DFT results

formula, symmetry, method, ρ [g/cc], mean nearest-neighbour distance [Å], lattice parameter along the a axis [Å], c [Å], average distance from the La site to its 8 nearest neighbors [Å]
LaTaO4, No. 166, GGA-PBE, 8.451, 2.143, 3.803, 18.07, 2.468